Calculated properties

Sr2CaAl2As4 (space group C2/m) by r2SCAN+rVV10 -> nearest neighbours (Al–As) 2.38 Å, nearest neighbours (Ca–As) 2.94 Å, nearest neighbours (Sr–As) 3.19 Å